Formula & Case & Method & Result \\
\hline
NH$_2$/H-terminated Si(100)-(2×1) (one of each per dimer, all NH$_2$ on one side of the row) & etch step (*Si)2(*SiH)Si(NH2) + HF(g) + H2O(g) → (*Si)(*SiH)SiF(NH2) + *SiH + H2O(g) (HF breaking the Si-Si back bond, with H2O as the proton's relay), 1.18 nm² surface cell & r²SCAN+rVV10 & zero-point correction to the activation barrier (from the adsorbed state) -0.21 eV; zero-point correction to the transition-state energy (relative to the separated reactants) -0.02 eV; zero-point correction to the co-adsorption energy of both molecules before reaction 0.19 eV; zero-point correction to the reaction energy (from the separated reactants to the separated products) 0.03 eV \\
α-cristobalite SiO$_2$(101) slab terminated with F at an areal density of 4.9 nm⁻² & etch step (*O)3SiF + CF2(g) → (*O)2SiF-CF2-*O (CF2 inserting into the Si-O back bond), 1.63 nm² surface cell & r²SCAN+rVV10 & zero-point correction to the activation barrier (from the adsorbed state) 0.04 eV; zero-point correction to the transition-state energy (relative to the separated reactants) 0.06 eV; zero-point correction to the adsorption energy before reaction 0.02 eV; zero-point correction to the reaction energy (from the separated reactants to the product) 0.11 eV \\